monoclinic P21/c HfO<sub>2</sub> with 6.25% cation-site Sm doping and 1.56% of O sites vacant for charge compensation, stress-free, one quasi-random Hf30Sm2O63 cell by r2SCAN+rVV10 => mean Bader charge of Sm 2.20 e, mean Bader charge of Hf 2.72 e, mean Bader charge of O -1.36 e
Si(110) with H termination away from the reaction site, reaction Ge2H6(g) → GeH3* + GeH3* (dissociative adsorption) at two top atoms that surface each other across a trough (bare Si and bare Si), 1.25 nm² cell by ωB97M-V//r2SCAN+rVV10 (remark: not checked against measurements) => reaction energy (from the separated reactants to the product) -2.76 eV
gas-phase reaction HfCpCl3 + B(OH)(OSiH3)2 → Hf(OB(OSiH3)2)Cl3 + CpH, second reactant: a molecular model of boron's hydroxyl; surface modeled: silica by r2SCAN-D4//ωB97X-D3(BJ) (remark: not checked against measurements) => reaction enthalpy at 298 K 21.3 kJ/mol
amorphous phase of In-Ga-Zn-O with 2:3:1 cation stoichiometry, In atom (neighbours O at 2.06, 2.17, 2.18, 2.27, 2.30 and 2.45 Å; nearest metal Zn at 2.99 Å; 5.89 Å from the defect) at an O vacancy (charge +1; the missing O was bonded to 2 In and 1 Ga; nearest metals In at 2.3 Å, In at 2.4 Å, Ga at 2.9 Å, In at 3.0 Å and Zn at 3.4 Å) by r2SCAN (remark: a learned potential made the glass; it may ionize in a larger cell; this form is never the stable one in HSE06) => net s spin on the atom (in its PAW sphere) 0.005 electrons, net p spin on the atom (in its PAW sphere) 0.001 electrons, net d spin on the atom (in its PAW sphere) 0.000 electrons